Simulation summary

rVV10 predicts that ZrS3 [P21/m] has an atomic volume of 21.4 Å3/atom.

HSE06 predicts that S<sub>P</sub> (site 2 of 3) in In<sub>6</sub>N<sub>2</sub>P<sub>3</sub>Sb [Pm] (1 in 6) has a N(E) within ~0.4 eV of E<sub>F</sub> of 0.112 states/eV per atom.

HSE06 predicts that O<sub>F</sub> (4-fold site) in NaF<sub>3</sub> [R-3m] (1 in 24) has a theoretical largest spacing between adjacent energy levels near the Fermi level of 1.442 eV, a theoretical ε(lowest unoccupied) − ε(highest occupied) of 1.327 eV, a net μ<sub>spin</sub> per cell of 1 μB and a max. atomic spin moment m<sub>s</sub> of 0.658 μB.

r2SCAN+D3(BJ)-ATM predicts that the FrSnTe<sub>3</sub> (001) surface [P-1] (7.1 Å film) has an ionisation energy of 3.59 eV.